Formula  Symmetry  Case  Method  Remark  Ionisation energy [eV]  expt.
SnGeBi2Se5  Cm  (010) surface, 11.6 Å film  SCAN+rVV10  -  4.9  -
rubidium hafnium chloride  R3̄  (101̄1) facet, 11.6 Å film  DFT-HSE06  -  7.8  -
IrBiS  Pca2₁  (1 0 0) facet, 6.1 Å film  DFT-r2SCAN  -  4.6  -
MgCuAs  P6₃mc  (112̄0) facet, 8.2 Å film  DFT-r2SCAN  -  4.1  -
CdAt2  -  neutral At-on-Cd antisite in a sheet, 36-atom cell  HSE12  -  6.1  -
RbK₂P  Fm3̄m  (1 1 0) facet, 14.0 Å film  DFT (LDA)  -  2.7  -
gallium selenide  C2/m  2D sheet, 1 layer  r²SCAN+D3(BJ)  -  5.8  GaSe (phase not stated): ionisation energy 5.4 eV
Hf₂TiS₅Se  -  neutral selenium on the sulfur site (Se_S) (site 2 of 5) in a sheet, 27-atom cell  DFT-HSE06  -  6.5  -
FrK₂H₃  P3̄m1  (112̄0) facet, 4.1 Å film  DFT-r2SCAN  -  3.6  -
Ca₃SnSe₄  P4/mmm  (1 1 0) facet, 8.8 Å film  SCAN+rVV10  -  4.1  -
MgZn2S2Te  Imm2  (100) surface, 10.0 Å film  rev-vdW-DF2  -  5.3  -
SrHN  Cmcm  (1 0 0) facet, 12.9 Å film  DFT-HSE06  -  2.8  -
MgS₂  Pa3̄  (1 1 0) facet, 8.6 Å film  DFT-r2SCAN  -  5.6  -
Te2As2S  R-3m  sheet, 2 layers  rVV10  -  5.1  -
GaAlSe₃  -  neutral vacancy on the aluminum sublattice (V_Al) in a sheet, 60-atom cell  DFT-HSE06  doubtful  6.3  -
V2TiO5  Cmcm  (010) surface, 9.6 Å film  DFT-HSE06  -  5.7  -